First-principles data

According to r²SCAN, ordered Ba₀.₅Sr₀.₅Sn [No. 26] has a states at the Fermi level per eV per atom of its element (Ba 5d) of 0.47, a states at the Fermi level per eV per atom of its element (Sr 4d) of 0.33, a states at the Fermi level per eV per atom of its element (Sn 5s) of 0.022 and a states at the Fermi level per eV per atom of its element (Sn 5p) of 0.20.
At the r²SCAN level, PuRu3C [Pm-3m] shows a states at the Fermi level per eV per atom of its element (Pu 6d) of 0.079, a states at the Fermi level per eV per atom of its element (Pu 5f) of 0.50, a states at the Fermi level per eV per atom of its element (Ru 4d) of 0.48 and a states at the Fermi level per eV per atom of its element (C 2p) of 0.028.
According to r²SCAN, TiTaMoRu [F-43m] has a states at the Fermi level per eV per atom of its element (Ti 3d) of 0.46, a states at the Fermi level per eV per atom of its element (Ta 5d) of 0.34, a states at the Fermi level per eV per atom of its element (Mo 4d) of 1.29 and a states at the Fermi level per eV per atom of its element (Ru 4d) of 0.92.
According to r²SCAN, ordered W₀.₄Mo₀.₆ [No. 139] has a states at the Fermi level per eV per atom of its element (W 5d) of 0.41 and a states at the Fermi level per eV per atom of its element (Mo 4d) of 0.44.
According to r²SCAN, Sn₃CuBa₂ [No. 69] has a states at the Fermi level per eV per atom of its element (Ba 5d) of 0.23, a states at the Fermi level per eV per atom of its element (Cu 3d) of 0.034, a states at the Fermi level per eV per atom of its element (Sn 5s) of 0.006 and a states at the Fermi level per eV per atom of its element (Sn 5p) of 0.20.
At the r²SCAN level, Ir₆SrGe₃Si [No. 187] shows a states at the Fermi level per eV per atom of its element (Sr 4d) of 0.19, a states at the Fermi level per eV per atom of its element (Ir 5d) of 0.38, a states at the Fermi level per eV per atom of its element (Ge 4s) of 0.027, a states at the Fermi level per eV per atom of its element (Ge 4p) of 0.13 and a states at the Fermi level per eV per atom of its element (Si 3p) of 0.10.
According to r²SCAN, Fe₁₄MnGe [No. 65] has a states at the Fermi level per eV per atom of its element (Mn 3d) of 0.81, a states at the Fermi level per eV per atom of its element (Fe 3d) of 0.58, a states at the Fermi level per eV per atom of its element (Ge 4s) of 0.059 and a states at the Fermi level per eV per atom of its element (Ge 4p) of 0.19.
According to r²SCAN, Ti₃ZrMgS₈ [No. 166] has a states at the Fermi level per eV per atom of its element (Zr 4d) of 0.58, a states at the Fermi level per eV per atom of its element (Ti 3d) of 1.03 and a states at the Fermi level per eV per atom of its element (S 3p) of 0.080.
At the r²SCAN level, GaZn₃Rh₃ [No. 65] shows a states at the Fermi level per eV per atom of its element (Rh 4d) of 0.37, a states at the Fermi level per eV per atom of its element (Zn 3d) of 0.011, a states at the Fermi level per eV per atom of its element (Ga 4s) of 0.042 and a states at the Fermi level per eV per atom of its element (Ga 4p) of 0.22.
At the r²SCAN level, IrAg₂CaF₈ [No. 10] shows a states at the Fermi level per eV per atom of its element (Ag 4d) of 0.55, a states at the Fermi level per eV per atom of its element (Ca 3d) of 0.004, a states at the Fermi level per eV per atom of its element (Ir 5d) of 1.56 and a states at the Fermi level per eV per atom of its element (F 2p) of 0.13.
According to r²SCAN, Ru₂SrGeN [No. 63] has a states at the Fermi level per eV per atom of its element (Sr 4d) of 0.30, a states at the Fermi level per eV per atom of its element (Ru 4d) of 0.88, a states at the Fermi level per eV per atom of its element (Ge 4s) of 0.037, a states at the Fermi level per eV per atom of its element (Ge 4p) of 0.21 and a states at the Fermi level per eV per atom of its element (N 2p) of 0.23.
At the r²SCAN level, Co₃CrNb₂ [No. 166] shows a states at the Fermi level per eV per atom of its element (Nb 4d) of 0.89, a states at the Fermi level per eV per atom of its element (Cr 3d) of 0.82 and a states at the Fermi level per eV per atom of its element (Co 3d) of 0.87.